Calculated properties

| formula | symmetry | functional | result |
|---|---|---|---|
| Nb₆WRh | Pm3̄, cubic | r2SCAN | avg. Bader charge (Nb) 0.53 e; avg. Bader charge (W) -1.36 e; avg. Bader charge (Rh) -1.80 e |
| MgPd₂Ag₂ | C2/m, monoclinic | r2SCAN | avg. Bader charge (Mg) 1.60 e; avg. Bader charge (Pd) -0.59 e; avg. Bader charge (Ag) -0.21 e |
| RhCu | R3̄m, rhombohedral | r2SCAN | avg. Bader charge (Rh) -0.20 e; avg. Bader charge (Cu) 0.20 e |
| BaPdPtGa2 | I-4m2 | r2SCAN | avg. Bader charge (Ba) 1.30 e; avg. Bader charge (Pd) -0.59 e; avg. Bader charge (Pt) -1.08 e; avg. Bader charge (Ga) 0.19 e |